First-principles data

ScRhCoIn [F-43m] / SevenNet-0 (machine-learned potential) / formation enthalpy -0.55 eV per atom
Sn4PSe3 [I4/mmm], (100) face, 5.8 Å thick film / HISS (remark: doubtful) / DOS within ~0.2 eV of E_F 0.301 states/eV per atom
YPtZnAl2 [I4mm], (100) surface, 8.2 Å film / DFT (PBEsol) / DOS within ~0.2 eV of E_F 0.604 states/eV per atom
PtAuSn4 [P4/mmm], (101) face, 3.8 Å thick film / N12 (remark: doubtful) / DOS within ~0.2 eV of E_F 0.656 states/eV per atom
Mn5Fe2Ni3 [P4/mmm] / r2SCAN meta-GGA (remark: doubtful: it relaxed to a cell whose proportions differ from the given one's by over 8%) / bulk modulus K 140 GPa
Ag3Cu4 [I4/mmm], Ni substituting for Ag (12-fold site), 1 in 15 / r2SCAN meta-GGA / ΔE_sub 0.84 eV
Mg8LaZn4 [C2/m], Al substituting for Mg (12-fold site), 1 in 16 / sX-LDA / DOS within ~0.4 eV of E_F 0.326 states/eV per atom
ordered Sn0.0625Si0.4375Ge0.5 [Amm2], neutral Sn antisite on the Si site (site 2 of 4), calculated in a cell of 32 atoms / r2SCAN meta-GGA / average outward relaxation of the first-neighbor shell around the defect 0.153 Å / maximum atomic displacement in the host lattice 0.159 Å
GeSeTe [P3m1] / HSE06+D3(BJ) / theoretical bandgap energy 0.00 eV
chalcopyrite CdSnAs2 [I-42d], P substituting for As, 1 in 20 / SCAN+rVV10 (remark: doubtful: it includes the strain energy of another functional's geometry) / ΔE_sub 0.03 eV
CdI2-type ZrTe2, Pb-for-Zr substitution, substituted fraction x = 1/9 / HSE06+D3(BJ) / ΔE_sub 3.67 eV
Sc2ZrGa9 [P4/mmm], neutral Ga vacancy (site 4 of 4), pure-element reservoirs, 24-atom supercell / DFT (PBEsol) (remark: doubtful) / E_form 0.65 eV
YRuIrB2 [I-4m2], Ni-for-Ru substitution, substituted fraction x = 1/5 / DFT (PBEsol) / DOS within ~0.4 eV of E_F 0.332 states/eV per atom
HfAgZn14 [Amm2], neutral Zn vacancy (next to 14 Zn), pure-element reservoirs, 32-atom supercell / optB88-vdW (remark: doubtful: it includes the strain energy of another functional's geometry) / E_form -0.14 eV
Ga3SiCPN2 [Pm] / MS-B86bl / effective mass of electrons 0.23 m_e
MgRuFeP2 [I-4m2] / r2SCAN meta-GGA / a 3.913 Å / lattice parameter c 9.018 Å
chalcopyrite CuGaTe2 [I-42d], Au substituting for Ga, 1 in 8 / rev-vdW-DF2 / theoretical HOMO-LUMO energy gap ΔE_HL 0.000 eV
ZrTa2N [P4/nmm], (100) surface, 9.9 Å film / r2SCAN+SOC / electron work function 3.54 eV
Ba3Ga2 [P4/mbm], neutral Ba vacancy (4-fold site), 30-atom cell, Ba-rich growth conditions / PET-OMat-S (machine-learned potential) / E_form 1.05 eV
ordered Hf0.5Ti0.5SiO4 [C222], neutral Hf vacancy, calculated in a cell of 48 atoms / MS0 / total magnetization of the cell 4.001 μ_B / largest atomic spin magnetic moment 1.086 μ_B
Nb2Co7, slab model of the (001) surface, ~12 Å thick, outermost Co replaced by Ni / HSE06 hybrid DFT / DOS within ~0.2 eV of E_F 0.440 states/eV per atom / spin polarization near E_F -2.32 % / largest atomic spin magnetic moment 1.961 μ_B
NbNi3, slab model of the (001) surface, approximately 14 Å thick / DFT (PBEsol) / electron work function 4.31 eV
Hf2ZrO [Pnna] / HSE06 hybrid DFT (remark: doubtful: it includes the strain energy of another functional's geometry) / formation enthalpy -1.42 eV per atom
Pb2CdSnSe4 [R3m], (11-20) face, 4.2 Å thick film / HSE12 / IP 5.47 eV
U3Fe2PtGa3 [P-6] / DFT-LDA (remark: doubtful) / formation enthalpy -0.32 eV per atom
CaCuAs [P6_3/mmc], Ge-for-As substitution, substituted fraction x = 1/8 / HSE06 hybrid DFT / theoretical maximum bandgap in the neighbourhood of the Fermi energy 0.301 eV / theoretical HOMO-LUMO energy gap ΔE_HL 0.000 eV
MoP [P3m1] / HSE12 / DOS within ~0.4 eV of E_F 0.308 states/eV per atom
Pb6CdSnS8 [P2/m], neutral S vacancy (next to 1 Cd and 5 Pb), calculated in a cell of 32 atoms / HSE06 hybrid DFT / theoretical maximum bandgap in the neighbourhood of the Fermi energy 0.403 eV / theoretical HOMO-LUMO energy gap ΔE_HL 0.403 eV
Sn2Zr3Se8 [C2/m], (110) face, 13.3 Å thick film / PET-OMAD-S (machine-learned potential) / surface formation energy 0.38 J/m2
VPt4S3Se7 [Cm], freestanding sheet, 2-layer-thick film / r2SCAN+D3(BJ) / largest atomic spin magnetic moment 1.377 μ_B / DOS within ~0.2 eV of E_F 0.120 states/eV per atom / spin polarization near E_F 48.99 %
Li4IrO5 [I4/m], (110) face, 9.4 Å thick film / DFT (PBEsol) / surface formation energy 0.53 J/m2
CaY2SnN [P4/mmm], neutral B interstitial, 30-atom cell / DFT-LDA / DOS within ~0.4 eV of E_F 0.345 states/eV per atom